Computed values

## 1T-HfSe₂, +1.5% biaxial strain in the (0001) plane
rev-vdW-DF2 results
wavenumber of the lowest-lying optical phonon at the Brillouin zone centre (negative if imaginary): 95.54 1/cm